At the G0W0@r²SCAN (with r²SCAN's spin-orbit coupling added) level, orthorhombic barium fluoride (#62) shows a calculated least direct gap by G0W0 with spin-orbit coupling of 11.00 eV and a calculated excess of the least direct gap over the band gap by G0W0 with spin-orbit coupling of 0.00 eV.

At the r2SCAN meta-GGA level, Na2TiMo2O9 (#158) shows a static dielectric constant of 41.5.

At the r²SCAN+rVV10 level, Sr3GeSe3S (#160) shows a volume of 28.7 Å³/atom.

At the r²SCAN+rVV10 level, LaBrCl2 (#11) shows a formation energy of -2.68 eV/atom.

At the r2SCAN meta-GGA level, Hf4Sn2B2C (R-3m) shows a volume of 15.8 Å³/atom.

At the r²SCAN+rVV10 level, CsYZnTe3 (#63) shows a density-of-states mass of the electrons of 1.16 mₑ, an electron mass in the lightest direction of 0.23 mₑ, an electron mass in the heaviest direction of 4.83 mₑ, an electrons' distance to the next band at their edge of 0.43 eV, a density-of-states mass of the holes of 0.75 mₑ and a hole mass in the lightest direction of 0.19 mₑ.

At the r2SCAN meta-GGA level, In3BS3 (P21/m) shows a mean electron effective mass of 0.44 m_e.

According to vdW-DF3-opt2, ammoniated mercury (#51) has a volume of 15.1 Å³/atom.

According to DFT (PBEsol), Ca2MgPt2 (#71) has a resistivity at 300 K of a square wire 8 nm wide of 18.5 μΩ cm.

According to HSE06 hybrid DFT, GaSbO4 (Pmn21) has a calculated band gap of 2.32 eV.

At the r²SCAN+rVV10 level, ZrO(ClO2)2 (#100) shows a formation energy of -1.14 eV/atom.

According to r²SCAN+rVV10, NaAsTe2 (#37) has a formation energy of -0.40 eV/atom.